Within TM, ClFeNaO₆ (P312) is found to have a net magnetic moment μ of 0.22 μB/atom. LiSbTe₂ (P4mm) was studied in BEEF-vdW (remark: doubtful: the gap is so narrow that the bands may be inverted), where its harmonic average of the effective mass of holes over crystal directions equals 0.265 m₀. Within PBEsol+DMFT, Mo2Fe (P-3m1) (at 2.5 GPa) is found to have a largest persistent d-electron local moment in the paramagnet of 1.726 Bohr magnetons and a largest unscreened (instantaneous) d-shell local moment of 2.277 Bohr magnetons. Ir₇Ru (Fm3̄m) was studied in PET-OMAD-S (machine-learned potential), where its modulus of rigidity (Hill average) equals 262.9 GPa, its Young's modulus E in the Hill approximation equals 641.6 GPa, its c11 equals 674.0 GPa, its c12 equals 237.0 GPa, its c44 equals 297.4 GPa and its Poisson's ratio (Voigt–Reuss–Hill average) equals 0.221. AlCuTe₂ (Pm) was studied in LDA, where its harmonic average of the effective mass of holes over crystal directions equals 0.306 m₀. Within PET-MAD-S 1.6+D3(BJ) (machine-learned potential), Hf₂PtS₅Se (P3m1) (under uniaxial strain of +1% in the [11̄00] direction) (remark: without LO-TO splitting) is found to have a top zone-centre optical mode of 337 cm^-1. Within vdW-DF3-opt1, Hf₂Pt₂Se₇Te (P3m1) is found to have a computed band gap of 0.00 eV. CaCuNiSi₂ (I4̄m2) was studied in HSE12s, where its DOS within ~0.2 eV of EF equals 0.356 states/eV per atom, its modulus of rigidity (Hill average) equals 54.95 GPa, its Young's modulus E in the Hill approximation equals 140.2 GPa, its c11 equals 186.6 GPa, its c12 equals 41.80 GPa and its c13 equals 77.70 GPa. Ba2MgBi2 (Cmc21) was studied in PET-MAD-S 1.6 (machine-learned potential), where its lowest ω_opt(Γ) (< 0 if imaginary) equals 39.58 cm^-1, its Tr(κL)/3 at 300 K equals 1.221 W/m·K and its direction-averaged lattice contribution to the thermal conductivity at 300 K with every element isotopically pure equals 1.225 W/m·K. CrNiO3 (R-3) was studied in GGA-PBEsol, where its volume equals 9.1 Å3/atom. Within HSE, Al₅N₂P₃ (R3m) is found to have a computed lowest direct band-gap energy E_dir of 0.590 eV. Within r²SCAN, Au₂B₂Ba (I4/mmm) (lattice fixed to that of BaRh₂B₂) is found to have a c-axis resistivity–mean free path product of 27.55 10⁻¹⁶ Ω m². Within GGA-PBEsol, Au₃InSb (P6̄m2) (remark: without LO-TO splitting) is found to have a top zone-centre optical mode of 148 cm^-1. MgN₂Sc₂Y₄Zn (I4/mmm) was studied in optB86b-vdW, where its formation energy from the elements equals -0.90 eV per atom. CSi₃ (P3m1) was studied in GGA-PBEsol, where its room-temperature resistivity equals 41.2 μΩ-cm. Within HSE12+SOC, AgCa₆Pt (Amm2) (under uniaxial strain of +0.75% in the [010] direction) is found to have a DOS within ~0.2 eV of EF of 0.549 states/eV per atom, a strain energy per atom of 0.141 meV/atom and a uniaxial stress (tension positive) of 0.162 GPa. GaIn₃N₅Sc (R3m) (-0.75% biaxial strain parallel to (0001)) was studied in r²SCAN, where its strain energy per atom equals 1.513 meV/atom and its mean in-plane stress σ∥ (positive = tensile) equals -2.250 GPa. Within HSE, CdPb₂S₂Se (P3m1) is found to have a volume of 25.3 Å3/atom. Ba₂SiSnZn₂ (P6̄m2) was studied in r²SCAN, where its DOS within ~0.2 eV of EF equals 0.242 states/eV per atom, its direction-averaged Drude plasma frequency equals 2.093 eV, its Drude ħω_p (ab-plane component) equals 2.443 eV, its Drude ħω_p (c-axis component) equals 1.100 eV, its mean ρ0 × λ over crystal directions equals 56.97 10⁻¹⁶ Ω m² and its resistivity–mean free path product in the basal plane equals 43.87 10⁻¹⁶ Ω m². Within GGA-PBEsol, CNTaTi₃ (Cm) (remark: without LO-TO splitting) is found to have a top zone-centre optical mode of 708 cm^-1. Within PET-MAD-S 1.6+D3(BJ) (machine-learned potential), AsIn₆P₃Sb₂ (P1) (remark: without LO-TO splitting) is found to have a top zone-centre optical mode of 319 cm^-1. Within GGA-PBEsol, ordered Ga₀.₅Al₀.₅As (P2/m) (remark: without LO-TO splitting) is found to have a top zone-centre optical mode of 387 cm^-1. Within ωB97X, HfN₂Sr (P4/nmm) is found to have a computed lowest direct band-gap energy E_dir of 7.298 eV. Within PBEsol+D3, ordered Cd₀.₆Hg₀.₄Se (R3m) is found to have a computed band gap of 0.00 eV.